First-principles data

## C16 CuAl<sub>2</sub>, (100) surface, 8.9 Å thick layer
AM05 results
remark: doubtful: it includes the strain energy of another functional's geometry
specific surface energy: 1.77 J/m2

## phenacite-type Ge<sub>3</sub>N<sub>4</sub>, (0001) surface, 7.7 Å thick layer
PET-OMAD-S+D3(BJ) (machine-learned potential) results
specific surface energy: 2.41 J/m2

## Ni2Ga3 (space group P-3m1), (0001) surface, 4.9 Å film
SevenNet-0 (machine-learned potential) results
specific surface energy: 1.10 J/m2

## CsCl-type RhSc, (110) surface, 11.3 Å thick layer
DFT (LDA) results
remark: doubtful: it includes the strain energy of another functional's geometry
specific surface energy: 1.89 J/m2

## ZrCoBi (space group F-43m), (110) surface, 6.6 Å film
DFT (r2SCAN) results
specific surface energy: 1.60 J/m2

## InCdScO<sub>4</sub> (space group #160), (11-20) surface, 3.5 Å thick layer
MACE-MPA-0 (machine-learned potential) results
specific surface energy: 0.72 J/m2

## Al<sub>3</sub>Cu<sub>4</sub>AgPt<sub>2</sub> (space group #8), (010) surface, 4.2 Å thick layer
DFT-PBEsol results
remark: doubtful: it includes the strain energy of another functional's geometry
specific surface energy: 1.64 J/m2

## ordered Zr<sub>0.5</sub>Ti<sub>0.5</sub>O<sub>2</sub> (space group #119), (100) surface, 7.8 Å thick layer
DFT-PBE results
specific surface energy: 0.58 J/m2

## VSiC<sub>2</sub> (space group #156), (11-20) surface, 4.7 Å thick layer
DFT-PBE results
remark: doubtful: it includes the strain energy of another functional's geometry
specific surface energy: 2.33 J/m2

## AlB2-type ZrB<sub>2</sub>, (11-20) surface, 7.9 Å thick layer
DFT-PBEsol results
specific surface energy: 3.80 J/m2

## zinc-blende GaN (space group #216), (110) surface, 7.9 Å thick layer
DFT (r2SCAN) results
remark: doubtful: it includes the strain energy of another functional's geometry
specific surface energy: 2.17 J/m2

## ZnGeN2 (space group P21/c), (010) surface, 6.4 Å film
DFT (r2SCAN) results
remark: doubtful: it includes the strain energy of another functional's geometry
specific surface energy: 1.47 J/m2